hydroxylated monoclinic HfO2(-111), with 2.3 terminal OH and 2.3 bridging OH per nm², surface Hf atom (bonded to 6 O, and to O of the adsorbate; 1.6 Å below the adsorbate-free surface's top heavy atom) beside the adsorbed product of the step O-H* + VOCl3 → O-VOCl2* + HCl, coverage 0.76 per nm² by HSE06 ΔSCF on r2SCAN+rVV10 geometries (remark: its lab check passed, but had no case like this; its calibration, in a metal, may not carry over; the product may have lower forms; less sure for a transition metal in a compound) → Hf 4f7/2 core ionization energy (relative to the vacuum level of the surface with no adsorbate, calibrated using one experimental peak) 21.43 eV